Bi2Sb2STe5 [Pm, monoclinic], 2D slab, 3 layers / PBE+D3(BJ) / cleaving energy 0.41 J/m2
AlGaN2 [P3m1, trigonal], (11-20) slab, 4.7 Å film / vdW-DF / electron affinity 3.80 eV
BeZnO2 [P3m1], (11-20) surface, 7.4 Å film / LDA / electron affinity 3.98 eV
CuCo4 [Immm, orthorhombic], (001) slab, 12.2 Å film / r2SCAN / WF 4.17 eV
1T-vanadium(IV) telluride [P-3m1, trigonal] / PBE+D3(BJ) / lattice constant a 3.571 angstrom / lattice constant c 6.332 angstrom / mass per unit volume 7.272 g/cc / average nearest-neighbor distance ⟨dNN⟩ 2.674 angstrom / average spacing between adjacent layers 6.332 angstrom; vs measured: a = 3.689, c = 6.405 Å (CdI2 type)
SnGe3SSe3 [R3m], neutral Sn vacancy, 32-atom cell, from the pure elements / RPBE (remark: doubtful: it includes the strain energy of another functional's geometry) / defect formation enthalpy ΔHf 0.27 eV
monoclinic lanthanum orthotantalate [P2_1/c, monoclinic], (001) slab, 7.6 Å film / PBEsol (remark: doubtful: it includes the strain energy of another functional's geometry) / surface energy σ 0.99 J/m2
NaSi2N3 [Cmc2_1, orthorhombic], cadmium-on-sodium substitution (CdNa), 16.7% Cd / HSE06 / calculated maximum gap around the Fermi energy 3.025 eV / calculated energy gap between occupied and unoccupied states 0.538 eV / total magnetic moment per cell 0.981 μB / max. atomic spin moment ms 0.329 μB
HfN [P63/mmc], (10-10) surface, 8.1 Å film / PW91 / D(E) averaged from about 0.2 eV below to about 0.2 eV above EF 0.332 states/eV per atom
Mo4SSe7 [Pm], neutral Se-on-Mo antisite (site 1 of 4), 24-atom cell, from the pure elements / PET-OMat-S+D3(BJ) (machine-learned potential) / defect formation enthalpy ΔHf 4.78 eV
CoFe [Imma], (001) surface, 7.9 Å film / PBEsol / average nearest-neighbor distance ⟨dNN⟩ 2.378 angstrom / separation of the film's two opposite outermost atomic planes 6.010 angstrom / minimum interatomic distance 2.336 angstrom
α-PdBi2 [C2/m, monoclinic] / PBE / D(E) averaged from about 0.4 eV below to about 0.4 eV above EF 0.433 states/eV per atom
Al2NP [P3m1, trigonal], (11-20) slab, 5.2 Å film / revPBE+D3(BJ) / calculated band gap 1.48 eV
Cu2MnSn [Cmcm], (001) surface, 4.3 Å film / PBEsol / surface energy σ 1.17 J/m2
BiSb3Se2Te4 [Cm, monoclinic] / PET-OMat-S (machine-learned potential) (remark: without LO-TO splitting) / highest Γ-point phonon frequency 173 cm⁻¹
NbTaC2 [C2/m, monoclinic], (010) slab, 6.3 Å film / PBEsol / D(E) averaged from about 0.2 eV below to about 0.2 eV above EF 0.421 states/eV per atom
AlInSb2 [P3m1, trigonal], (11-20) slab, 6.7 Å film / PBEsol / calculated lowest direct bandgap 0.907 eV
Sn2SiGeO8 [Immm, orthorhombic] / rigid-ion Morse (force field) / incompressibility 253 GPa
Hg2Cd3S4Se [R3m, rhombohedral], (11-20) slab, 4.2 Å film / r2SCAN (remark: doubtful: it includes the strain energy of another functional's geometry) / surface energy σ 0.28 J/m2
Be2KBO3F2 [R32, rhombohedral], nitrogen-on-oxygen substitution (NO), 1 in 12 / PBEsol / lattice constant a 4.442 angstrom / lattice constant c 18.86 angstrom / average distance from the dopant site to its nearest neighbor 1.436 angstrom / relative variation of the volume per atom 0.561 %
CrTaC2 [R-3m] / MACE-MPA-0 (machine-learned potential) / C44 161.7 GPa / Poisson's ratio (Voigt–Reuss–Hill average) 0.267 / polycrystalline longitudinal sound velocity 6.648 km s⁻¹ / speed of sound (shear waves, polycrystal) 3.747 km s⁻¹ / Debye temperature from elastic wave velocities 581.6 K
ZnMg2Si3N6 [Cm, monoclinic], (010) slab, 9.2 Å film / r2SCAN / electron affinity 3.07 eV
W [Im-3m] / r2SCAN+rVV10 / D(E) averaged from about 0.2 eV below to about 0.2 eV above EF 0.389 states/eV per atom / mean Fermi velocity ⟨vF⟩ 8.660 10⁵ m/s
Li2MgSnGe2 [R3m], (11-20) surface, 4.5 Å film / PET-MAD-S 1.6 (machine-learned potential) / surface energy σ 0.62 J/m2